The point defect La_Al in alpha-aluminum(III) oxide (charge +2, spin 1, about C1 symmetry, nucleus: Al with 5 O at 1.78 to 2.01 Å, 2.25 Å from the atom with the most spin, mean of 2 alike) was studied in PBEsol on HSE06 geometries (remark: the isotropic part lacks core polarization), where its ²⁷Al isotropic hyperfine coupling constant equals -5.27 MHz and its ²⁷Al anisotropic hyperfine constant b (A∥ = a + 2b) equals -0.29 MHz.
The point defect Al_N in aluminium nitride (charge -1, spin 1/2, about Cs symmetry, nucleus: Al with 4 Al at 2.25 to 2.27 Å, part of the defect and with the most spin) was studied in DD-PBE0 on HSE06 geometries (remark: the isotropic part lacks core polarization), where its ²⁷Al isotropic hyperfine coupling constant equals 7.68 MHz and its ²⁷Al anisotropic hyperfine constant b (A∥ = a + 2b) equals 60.4 MHz.